crystal, symmetry, system, method, result
Fe2Rh5Si, Pbam, -, MACE-MPA-0 (machine-learned potential), shear modulus (Hill average) 85.28 GPa; Young's modulus (Hill average) 226.9 GPa; Poisson's ratio (Hill average) 0.330; longitudinal speed of sound in a polycrystal 5.806 km/s; transverse speed of sound in a polycrystal 2.924 km/s; elastic Debye temperature 408.8 K
orthorhombic Ba2ZnO3, "Immm, #71", "+2% uniaxial strain along [100], other dimensions held", DSH, theoretical band gap 3.2 eV
tetragonal Ti4TaGe5, "P4/mmm, #123", -, LDA, reflectance at 589 nm 67.39 %; refractive index at 589 nm 2.521; extinction coefficient at 589 nm 4.304; extinction coefficient at 193 nm 2.963
monoclinic NbSn2S6, "C2/m, #12", +1.5% uniaxial strain along [001], r2SCAN+D3(BJ), theoretical band gap 0.0 eV
tetragonal Ni8Si, "I4/mmm, #139", -, HSEsol, theoretical band gap 0.0 eV
CsKTeSe, P3m1, +2.4% uniaxial strain along [11-20], r2SCAN, mean electron effective mass 0.36 m_e
triclinic C3H5NTe2, "P-1, #2", at 4 GPa, r2SCAN+D3(BJ), theoretical band gap 1.3 eV
Fe6Ga2N, P4/mmm, +0.8% biaxial strain in the (001) plane, HSE06, largest spin moment on one atom 2.870 μB